{"formula": "InGaZnO4 quenched into the amorphous state at 3 K ps⁻¹", "case": "O atom (bonded to 2 In, 1 Ga and 1 Zn at 1.98 to 2.16 Å), pristine, quenched model 1", "xc": "DFT-r2SCAN", "remark": "such values missed their lab check; a learned potential made the glass", "¹⁷O C_Q [MHz]": 1.27, "EFG asymmetry parameter η": 0.75}
{"formula": "amorphous SiO2 with 4.1 OH per nm²", "case": "band of the antisymmetric Si-H stretch of SiH3 bonded to O (one mode per cell) at the reacting site before the step O-H* + O-SiH3* → (O)2SiH2* + H2 (earlier: SiH3(NiPr2) binds at O-H and loses NiPr2 as HNiPr2), 1.5 nm² cell", "xc": "DFT-PBEsol", "remark": "one small patch, and a learned potential made the glass", "avg. bond length (stretching bonds) [Å]": 1.492}
{"formula": "amorphous 5:1:6 indium-gallium-zinc oxide", "case": "Zn atom (bonded to 5 O at 1.94 to 2.33 Å), pristine, quenched model 1", "xc": "LAK on r²SCAN geometries", "remark": "such values missed their lab check; a learned potential made the glass", "zinc-67 quadrupolar coupling C_Q [MHz]": -20.8}
{"formula": "reaction Ru(Cp)* + O* → Ru* + cyclo[CH(O)CHCHCHCH]* on Ru(0001)", "xc": "RPBE//rev-vdW-DF2", "remark": "this method puts whole depositions too far uphill", "reaction energy E_rxn, non-interacting separate adsorbates [eV]": 1.96}